DFT results

crystal & system & functional & remark & result \\
\hline
bare RuAl(110) & Cl atom (in Cl4Mo; bonded to Mo, and to Al of the surface) of reacted MoCl5 (split into Cl4Mo (on Al and Ru) and Cl (on Al and Ru)), coverage 1.00 per nm² & RPBE ΔSCF on r²SCAN+rVV10 geometries & not checked against measurements; other products may be lower & core-level Cl 2p3/2 binding-energy shift (relative to Cl bonded to H in gaseous HCl, after adding the adsorbate-free surface's work function) -4.16 eV \\
Mo(110)-(2×1) with 0.5 ML of O in threefold hollow sites & Cl atom (bonded to Hf, and to Mo of the surface) of intact adsorbed HfCl4, θ = 0.89 nm⁻² & PBEsol ΔSCF on r²SCAN+rVV10 geometries & not checked against measurements; at best metastable, as a reacted form is lower & core-level Cl 2p3/2 binding-energy shift (relative to Cl bonded to Hf in gaseous HfCl4, after adding the adsorbate-free surface's work function) -2.01 eV \\
clean Ir(111) surface & Cl atom (bonded to Si, and to Ir of the surface) of intact adsorbed SiMe3Cl, θ = 0.98 nm⁻² & RPBE ΔSCF on r²SCAN+rVV10 geometries & not checked against measurements; at best metastable, as a reacted form is lower & core-level Cl 2p3/2 binding-energy shift (relative to Cl bonded to Si in gaseous SiMe3Cl, after adding the adsorbate-free surface's work function) -0.63 eV \\
bare β-Si3N4(0001) & Cl atom (bonded to Hf, and to Si of the surface; one of 3 alike) of intact adsorbed HfCl4, coverage 0.67 per nm² & PBEsol ΔSCF on r²SCAN+rVV10 geometries & not checked against measurements; the surface is metastable, as it has a lower form; partly dissociated, with a bond stretched by over 18% & core-level Cl 2p3/2 binding-energy shift (relative to Cl bonded to Hf in gaseous HfCl4) -0.80 eV \\